Simulation summary

Cu₂CdSnSeTe₃ (space group Cm) by HSE06 → calculated E_LUMO − E_HOMO 0.659 eV
Ba₃NiN₂O (space group P4/mmm), neutral vacancy on the O sublattice (V_O), 28-atom host supercell by LC-ωPBE → calculated E_LUMO − E_HOMO 3.789 eV, total magnetic moment per cell 8 Bohr magnetons, max. atomic spin moment m_s 1.226 Bohr magnetons
Sn₂Ge₂Si₃ (space group Cm) by r2SCAN+rVV10 → calculated E_LUMO − E_HOMO 0.000 eV
α-Ga2O3 (space group R-3c), P substituting for Ga, 1 in 16 by HISS → calculated E_LUMO − E_HOMO 3.019 eV
In₆NP₃As₂ (space group Cm) by HSE06 → calculated E_LUMO − E_HOMO 0.000 eV
chalcopyrite CuGaSe2 (space group I-42d), Mo substituting for Cu, 1 in 8 by r2SCAN+rVV10 → calculated E_LUMO − E_HOMO 0.000 eV
In4Ga3As7 (space group Cm), Al substituting for In (site 3 of 4), 1 in 12 by LDA → calculated E_LUMO − E_HOMO 0.026 eV
AgFeS₂O₈ (space group C2/m), substitutional Mn on the Fe site (Mn_Fe), sublattice concentration 1/4 by PBEsol (remark: not the ground state; doubtful: the moment doesn't fit the electron count, so bands are partly filled on this k-mesh) → calculated E_LUMO − E_HOMO 0.000 eV